| Crystal | Symmetry | Case | Functional | Remark | Isotropic hyperfine parameter a for zirconium-91 [MHz] |
|---|---|---|---|---|---|
| monoclinic ZrO2 | P21/c | Cl on O's site next to interstitial F, charge -1, spin 1/2, on the O site with 3 Zr at a mean 2.09 Å, about C1 symmetry, nucleus: Zr with 7 O at 2.04 to 2.35 Å and 1 Cl at 3.26 Å, 4.01 Å from the atom with the most spin | DD-PBE0 on HSE06 geometries | hardly checked against measurements for such a metal; much of the isotropic part may be the PAW potential's error; the isotropic part is numerically unsure by about 3 MHz; the orbital term is left out, and may be large; the isotropic part lacks core polarization | 4.07 |